Computed values

Calculations on halite-type ZnO with beryllium replacing 4.17% of the host cations (zero stress, one Zn₄₆Be₂O₄₈ special quasirandom structure (SQS)) with DFT-PBEsol (remark: not checked against measurements) yield a lattice constant a of 4.260 Å. With DFT-r2SCAN, we obtain for wurtzite GaN with 33.3% Sc on the cation sublattice (film orientation (0001), +3% biaxial strain, single quasi-random Ga₃₂Sc₁₆N₄₈ supercell, mono-domain) (remark: not checked against measurements) a piezoelectric constant e33 of 2.69 C/m², a piezoelectric constant e31 of -0.35 C/m², a piezoelectric constant e15 of -0.07 C/m² and a piezoelectric constant e31,f of a clamped film of -2.04 C/m². With DFT-PBEsol, we obtain for N (interstitial) at the TiSi₂(001)∥TiN(111) coincidence interface (Strukturbericht C54 TiSi₂, Ti-terminated TiN) (one solute atom in 1.38 nm², cells matched 7:19 at the surfaces, in-plane twist 4.2°, TiN strains -3.1% and -3.6%, abc setting ordered shortest to longest) (remark: the same calculation in r2SCAN missed its lab check; an idealized interface, with no sites tried inside the TiN; the host has moments that may be an artifact; the interface was relaxed in a higher electronic state; the conductor would break within itself first) a Rice-Wang change in the work of separation per solute atom (negative if embrittling) (solute on the TiSi2 fracture surface) of 0.06 eV. With ωB97M-V//r2SCAN+rVV10, we obtain for the reaction O-SiMe2(NMe2)* + MeOH → O-SiMe2(OMe)* + HNMe2 (co-reactant's ligand exchange; following O-H* + SiMe2(NMe2)2 → O-SiMe2(NMe2)* + HNMe2; the grafted Si is bonded to one O of the surface) on α-cristobalite SiO₂(101) surface with a single-silanol density of 4.9 nm⁻² (1.63 nm² supercell) (remark: r2SCAN+rVV10 missed its lab check on barriers; a higher saddle may lie on the way) an activation barrier (from the adsorbed state) of 1.21 eV and a transition-state energy (relative to the separated reactants) of 0.45 eV. With PBEsol + Boltzmann transport with a constant relaxation time, we obtain for orthorhombic TaPt₂ [Cmcm] (r2SCAN-relaxed structure, c < b < a) (remark: the same calculation in r2SCAN missed its lab check on Hall coefficients for a constant mean free path) an ordinary weak-field Hall coefficient at 295 K (negative if electron-like) (field along a) of 2.99 ×10⁻¹⁰ m³/C, an ordinary weak-field Hall coefficient at 295 K (negative if electron-like) (field along b) of 1.61 ×10⁻¹⁰ m³/C, an ordinary weak-field Hall coefficient at 295 K (negative if electron-like) (field along c) of 2.99 ×10⁻¹⁰ m³/C and an ordinary weak-field Hall coefficient at 295 K (negative if electron-like) (averaged over directions) of 2.53 ×10⁻¹⁰ m³/C. With DFT-PBEsol, we obtain for F_i at the 71° mixed 1/2⟨111⟩ dislocation in cubic Mo [Im-3m] (b = 1/2⟨111⟩, ξ ∥ ⟨111⟩, (110) glide plane, defect repeated periodically every 8.1 Å along the line) a distance from F to its nearest atom (in the bulk) of 2.02 Å and a Löwdin charge of F (in the bulk) of -0.32 e. With B2GP-PLYP-D3(BJ)//ωB97X-D3(BJ), we obtain for gaseous Si(iPr)Cl3 (name: trichloro(isopropyl)silane) an adiabatic electron affinity of 0.23 eV. Calculations on an O atom (bonded to 3 Ga; 3.30 Å from the defect) at an O vacancy holding one H (charge -1; as H on metal; the missing O was bonded to 3 Ga; nearest metals Ga at 1.3 Å, Ga at 1.6 Å, Ga at 2.6 Å, Ga at 3.5 Å and Ga at 3.5 Å) in amorphous Ga₂O₃ (a-Ga₂O₃) with DFT-r2SCAN (remark: such values missed their lab check; a learned potential made the glass; metals trap two of the electrons, and in HSE06 such forms are almost never as stable as charge +1) yield a quadrupole coupling C_Q of ¹⁷O of 5.73 MHz and a field-gradient asymmetry η of 0.55. With ωB97M-V//ωB97X-D3(BJ), we obtain for gas-phase fragmentation of the InH₂(NH₂)⁻ anion to H⁻ and neutral InH(NH₂) (remark: not checked against measurements) a dissociation energy at 0 K of 2.63 eV. Calculations on CH₃CH(CH)NCH* → CH₃CHCH* + HCN* on Al/Co-terminated CoAl(110) with r2SCAN+rVV10//rev-vdW-DF2 (remark: not checked against measurements; the slab's lower magnetic state isn't used) yield a reaction energy (each species adsorbed separately) of -1.00 eV. Calculations on the reaction [C6H6N]* + Hf(OiPr)4 → OiPr* + [C6H6N]Hf(OiPr)3 (Hf(OiPr)4 = tetraisopropoxohafnium) at a full inhibitor layer of aniline (bound by aniline → C6H6N* + ½ H2; 5.4 per nm²) on bare Cu(111) (1.48 nm² cell, gas at 10 Pa) with transition-state theory on rev-vdW-DF2//r2SCAN+rVV10 (remark: not checked against measurements; a surface atom is drawn up, over an unknown barrier; an inhibitor lifts off the surface, over an unknown barrier; an unconfirmed saddle; with estimated vibrations) yield a log10 of the net rate per site in s⁻¹, ignoring competing reactions (150 °C) of -23.2, a log10 of the net rate per site in s⁻¹, ignoring competing reactions (250 °C) of -18.4 and a log10 of the net rate per site in s⁻¹, ignoring competing reactions (350 °C) of -15.1. With LAK on r2SCAN geometries, we obtain for an O atom (bonded to 2 In and 1 Ga; 2.60 Å from the defect) at an O vacancy holding one H (charge -1; as H on metal; the missing O was bonded to 3 In and 1 Zn; nearest metals In at 2.1 Å, Zn at 2.3 Å, In at 2.5 Å, In at 2.8 Å and Ga at 3.0 Å) in amorphous InGaZnO4 (remark: such values missed their lab check; a learned potential made the glass; it may ionize in a larger cell; metals trap two of the electrons, and in HSE06 such forms are almost never as stable as charge +1; includes a lasting rearrangement of the glass) a quadrupole coupling C_Q of ¹⁷O of 5.74 MHz.